DFT results

At the r²SCAN+U level, copper(II) metaborate (I-42d) shows a wavenumber of the softest optical phonon of 109 cm⁻¹. According to HSEsol, chalcopyrite BeCN2 (I-42d) has a calculated minimum vertical gap between the valence and conduction bands of 5.08 eV, a density of 3.42 g/cm^3 and a decomposition energy ΔE_d (compound minus competing phases) of 64 meV per atom. According to Meep, on r²SCAN+U with the gap of HSE06, VCoO4 (I41md) has a wire-grid polarization extinction ratio (PER) at 365 nm of 30.3 dB and an optical transmittance of the wire grid at a wavelength of 365 nm of 64 %. According to r²SCAN+U, VCa2O4 (P21/c) has a mean atomic volume of 13 A^3/atom. According to hybrid DFT (HSE06), PuTlO4 (P21/c) has a calculated E_gap of 2.7 eV. At the DFT-PBEsol level, HfTiNbTc (F-43m) shows a G of 32 GPa and a Young modulus of 89 GPa. According to strained cells' levels (r²SCAN, without spin-orbit coupling), Ga5Sb4P (I-4) (temperature: 900, bands: hse06, carriers: holes, doping: 19) has a deformation potential constant for holes of 2.3 eV. According to Boltzmann equation in r²SCAN+rVV10, divanadium pentoxide (P4/n) (temperature: 300) has a r2SCAN BTE lattice thermal conductivity at 300 K, averaged over x, y and z of 4.63 W/m-K, a smallest principal value of the lattice thermal conductivity tensor at 300 K from the Boltzmann transport equation with r²SCAN of 2.28 W/m-K, a κ_L,max/κ_L,min at 300 K (r2SCAN, BTE) of 2.54, a ⟨Γ/ω⟩ (phonon BTE, r2SCAN, 300 K) of 3.10 % and a ratio of coherence conductivity κ_c to total lattice thermal conductivity κ_L at 300 K (BTE with the r2SCAN functional) of 11.00 %. In experiments on V2O5 (Pmmn), the thermal conductivity is 4.4 W/(m K) (298 K).